First-principles data

At the r2SCAN with HSE06's shift level, amorphous Ge50Sb19S31 (remark: a learned potential made the glass; this method failed a lab check: Tauc gap, between like materials) shows a computed Tauc gap of 0.455 eV.